Simulation summary

| Formula | System | Functional | Remark | Result |
|---|---|---|---|---|
| a-SiO2 with 4.1 surface OH sites per nm² | band of the Si-O stretch of OH bonded to Si (mixed with the bend of OH bonded to Si; motion of the slab's own bonds; the highest in wavenumber of 3 such; one mode per cell) at the reacting site after the step (O)2Hf(NEtMe)2* + H2O → (O)2Hf(NEtMe)(OH)* + HNEtMe (earlier: Hf(NEtMe)4 binds at O-H and loses NEtMe as HNEtMe, then the grafted group loses NEtMe as HNEtMe to another O-H), 1.5 nm² cell | r²SCAN+rVV10 | one small patch, and a learned potential made the glass; the product may have lower forms | mean length of the stretching bonds 1.596 Å; Cartesian force constant between the bond's two atoms (along the bond) 31.4 eV/Å²; share of the named motion in the band 62 % |
| surface-hydroxylated α-Al2O3(0001) with bridge-bonded OH at an areal density of 15.3 nm⁻² | band of the O-C stretch of CH3 bonded to O (2 modes per cell) at the reacting site after the step O-H* + SiPh(OMe)3 → O-SiPh(OMe)2* + MeOH, 1.4 nm² cell | r²SCAN+rVV10 | the product may have lower forms | mean length of the stretching bonds 1.424 Å; Cartesian force constant between the bond's two atoms (along the bond) 20.7 eV/Å²; share of the named motion in the band 73 % |
| bare Ru(0001) | band of the O-C stretch of CH3 bonded to O (one mode per cell) at the reacting site before the step OMe* → O* + CH3* (earlier: OMe is adsorbed alone), 1.0 nm² cell | rev-vdW-DF2 | - | mean length of the stretching bonds 1.439 Å |
| bare iridium (111) substrate | band of the symmetric C-H stretch of CH3 bonded to C (the lower in wavenumber of 2 such; one mode per cell) at the reacting site after the step ZnEt2 → ZnEt* + Et*, 1.0 nm² cell | rev-vdW-DF2 | the product may have lower forms | mean length of the stretching bonds 1.108 Å |